According to r2SCAN on r2SCAN+rVV10 geometries, a surface O atom (bonded to H and 2 Al, and to B of the adsorbate; donating 2 H bonds to O; 0.1 Å above the adsorbate-free surface's top heavy atom) beside intact adsorbed BH3 on hydroxylated (0001) surface of α-Al2O3 with a bridging OH density of 15.3 nm⁻² (θ = 0.73 nm⁻²) has a net Bader charge of the oxygen atom in the ground state of -1.53 e and a final-state partial charge on O from Bader analysis, including the charge of the core hole of -0.96 e.
According to r²SCAN, N segregated to the Σ7 (21-30)[0001] symmetric tilt GB in hexagonal close-packed Ru (1.64 solute atoms/nm²) (remark: this method missed its lab check) has an E_seg at the most stable site (reference: most stable site in bulk Ru, negative = bound) of -1.74 eV.
At the RPBE//rev-vdW-DF2 level, NH3 on Al-terminated Al3Ta(110) (remark: the same calculation in rev-vdW-DF2 missed its lab check) shows an adsorbate binding energy (negative = attractive) of -0.55 eV.
At the DFT-LDA level, Zn/Zr co-doped rocksalt GaN with 4.17% Zn and 4.17% Zr on the cation sites (fully relaxed, single Ga44Zn2Zr2N48 SQS) (remark: not checked against measurements) shows a cell parameter a of 4.208 Å.
According to r2SCAN-D4//ωB97X-D3(BJ), O⁺ fragment ion production via e⁻ + GeOBr2 → GeBr2 + O⁺ + 2e⁻ in the gas phase (remark: not checked against measurements) has a thermochemical threshold at 0 K of 17.21 eV.
At the GGA-PBEsol level, Ge on Mo's site in Mo3Si in Pm-3n (remark: not checked against measurements) shows a formation energy above that of the most favorable Ge site, at the Mo-rich extreme where the formation energy of a native defect falls to zero of 3.80 eV, a formation energy above that of the most favorable Ge site, at the Si-rich extreme where the formation energy of a native defect falls to zero of 0.08 eV and a defect formation energy relative to the lowest-energy Ge site, with chemical potentials halfway between their extremes of 1.94 eV.
At the scalar-relativistic CCSD(T) level, a pair of neutral N and Al atoms in vacuum (lowest-energy electronic solution found, vs. two non-interacting atoms) (remark: not checked against measurements) shows an interaction energy ΔE_int at 1.3 Å of 2.588 eV, an interaction energy ΔE_int at 1.4 Å of 0.212 eV and an interaction energy ΔE_int at 1.5 Å of -0.994 eV.
At the r2SCAN+rVV10 level, an α-In2Se3-type Ga2Se3 monolayer (at -1% biaxial strain, uniform polarization reversal at fixed lattice, at the transition state) (remark: not checked against measurements) shows a shortest gallium–selenium distance for 4-coordinate gallium of 2.31 Å, a longest Ga–Se contact around Ga in 4-fold coordination of 2.47 Å, a shortest gallium–selenium distance for 6-coordinate gallium of 2.36 Å and a longest Ga–Se contact around Ga in 6-fold coordination of 3.30 Å.
At the binary-encounter-Bethe (BEB) theory on Hartree-Fock orbitals with an ωB97M-V threshold level, gaseous NbO(NH2) (name: amidooxoniobium) (remark: not checked against measurements; Hartree-Fock's electronic state may differ from DFT's) shows a Maxwellian-averaged ionization rate coefficient at an electron temperature of 2 eV of 6.8e-16 m³/s, a Maxwellian-averaged ionization rate coefficient at an electron temperature of 3 eV of 3.5e-15 m³/s, a Maxwellian-averaged ionization rate coefficient at an electron temperature of 5 eV of 1.7e-14 m³/s and a Maxwellian-averaged ionization rate coefficient at an electron temperature of 10 eV of 7e-14 m³/s.
According to rev-vdW-DF2, the surface species SiH3OCH(CH2N(CH3)2)(CH3) on mixed-terminated (Ni/Si) NiSi(111) (remark: some starts fell apart, so it may be short-lived) has a nearest-neighbour N_ads–Si_surf distance of 2.13 Å, a maximum C-C bond length within the adsorbate of 1.54 Å, a longest carbon-nitrogen bond length in the adsorbate of 1.50 Å, a d(C–O) in the adsorbate of 1.43 Å, a d(O–Si) in the adsorbate of 1.67 Å and a longest silicon-hydrogen bond length in the adsorbate of 1.50 Å.
According to RPBE, pseudomorphic Rh on bare TaC(100) (remark: the same calculation in r2SCAN+rVV10 missed its lab check on wetting) has a ΔEf (ML 1) per atom vs. unstrained bulk metal, negative for wetting of 0.38 eV, a ΔE per atom for adding monolayer 2 from unstrained bulk metal of 0.51 eV, a ΔE per atom for adding monolayer 3 from unstrained bulk metal of -0.02 eV, a Δγ = (EML/sub − E_sub − N E_bulk)/A of 0.61 J/m² and a mean adatom binding energy in the first ML, gas-phase atom reference (positive = bound) of 4.61 eV.
At the r2SCAN on r2SCAN+rVV10 geometries level, a Cl atom (bonded to 3 In of the surface) of reacted MoO2Cl2 (split into ClMoO2 (on In and O) and Cl (on In)) on bare bixbyite In2O3(111) (coverage 0.56 per nm²) (remark: other products may be lower) shows a net Bader charge of the chlorine atom in the ground state of -0.63 e, a final-state partial charge on Cl from Bader analysis, including the charge of the core hole of 0.04 e and an adsorbate Bader electron gain in the core-hole state (overstates charge transfer) of 0.30.
At the r2SCAN+rVV10 level, Ti-alloyed polar Pca2₁ ZrO2 with Ti on 6.25% of cation sites ((001)-oriented film at -3% epitaxial strain, biaxial, one Zr30Ti2O64 special quasirandom structure, uniform switching through the t-phase) shows a saddle-point volume per cation site of 32.26 Å3 and a computed band gap Eg (at the transition state) of 3.44 eV.
At the LAK on r2SCAN geometries level, an O atom (bonded to 1 In and 2 Ga at 1.84 to 2.11 Å) (the lower in coupling of 2 such) in low-density non-crystalline InGaZnO4 (mass density 5.24 g/cm³) (quenched, defect-free, sample ID 1) (remark: such values missed their lab check; a learned potential made the glass) shows a ¹⁷O quadrupolar coupling constant C_Q of -4.69 MHz.
At the r2SCAN+rVV10 level, the reaction Si-N + HF → Si-F + H-N of one molecule with one Si-N bond in amorphous Si3N4 (at one 1.78 Å bond picked for a low transition state, with the attacked Si bonded to 4 N, and the leaving N to 3 Si at angles of 116° and 125° to the bond, in the product) (remark: a learned potential made the glass; the attacked bond doesn't fully break) shows a partial charge of the attacked silicon from Bader analysis of 3.11 e, a leaving N Bader charge of -1.98 e, an atoms-in-molecules (AIM) net charge of the molecule's fluorine of -0.88 e and a net Bader charge on the transferring H of 0.44 e.
According to HSE06 on r2SCAN geometries, a metal with a share of the trapped electrons at an O vacancy holding one H (charge -1; with two electrons trapped on metals) in a-In–Ga–Zn–O with cation ratio In:Ga:Zn = 1:2:1 (remark: such values missed their lab check; a learned potential made the glass; some sites may ionize in a larger cell; some sites aren't minima in HSE06; some sites include a lasting rearrangement of the glass; most sites are probably less stable than at charge +1) has an absolute ⁷¹Ga C_Q (mean of 8 sites where that metal is Ga) of 22.4 MHz, a lowest absolute value of e²qQ/h (C_Q) for ⁷¹Ga among 8 such sites occupied by gallium of 9.2 MHz, a largest absolute ⁷¹Ga NQCC (C_Q) across 8 sites where that atom is Ga of 33.5 MHz and a SD (1σ) of absolute ⁷¹Ga C_Q values (8 Ga sites) of 8.3 MHz.